{"compound": "ordered Hf0.5Zr0.5O2", "space_group": "Pc, #7", "system": "Sc(Hf)–V(O) center, on the O site with 2 Hf + 2 Zr neighbours at a mean 2.19 Å, net spin 0 μB at charge -1 and 1 μB at charge -2", "method": "r²SCAN", "remark": "the pair isn't bound at some charges; such energies were too low in their lab check", "vertical defect-to-conduction-band transition energy, initial charge -2 [eV]": 0.74}
{"compound": "4H-silicon carbide", "space_group": "P63mc, #186", "system": "C(Si)–F(C) center, on the hexagonal site of Si and the quasi-cubic site of C, net spin 1 μB at charge 0 and 0 μB at charge -1", "method": "HSE06", "remark": "such energies were too low in their lab check", "vertical defect-to-conduction-band transition energy, initial charge -1 [eV]": 0.89, "E_em for hole capture at q = -1 (vertical, if radiative) [eV]": 2.25}
{"compound": "c-indium oxide", "system": "point defect C(O), net spin 1 μB at charge +3 and 0 μB at charge +2", "method": "HSE06", "remark": "it has rearranged away from the named sites; a lower state was found; one charge is never the lowest (negative U); such energies were too low in their lab check", "vertical defect-to-conduction-band transition energy, initial charge +2 [eV]": 2.02}
{"compound": "beta-gallium oxide", "system": "Ca(Ga)–V(O) center, on the O site with 3 Ga neighbours at a mean 1.91 Å and the Ga site with 6 O neighbours at a mean 2.00 Å, net spin 0 μB at charge +1 and 1 μB at charge 0", "method": "HISS", "remark": "one charge is never the lowest (negative U); such values missed their lab check", "vertical defect-to-conduction-band transition energy, initial charge 0 [eV]": 3.40}
{"compound": "monoclinic hafnium oxide", "space_group": "P21/c, #14", "system": "W(Hf)–V(Hf) center, net spin 2 μB at charge +2 and 1 μB at charge +1", "method": "HISS", "remark": "the same atoms are lower as another defect; the pair isn't bound at some charges; the host also self-traps holes; such values missed their lab check", "Franck-Condon photoionization energy for hole release from charge +2 [eV]": 3.21}